Computed values

- tetragonal Zn2SnO4 (space group P4122, #91), point defect Al(Sn): DD-RSH-CAM nearest-neighbour Al–O distance, charge state +1 1.84 Å, Δr(Al) from the lattice site, q = +1 0.25 Å, nearest-neighbour Al–O distance, charge state -1 1.89 Å, Δr(Al) from the lattice site, q = -1 0.00 Å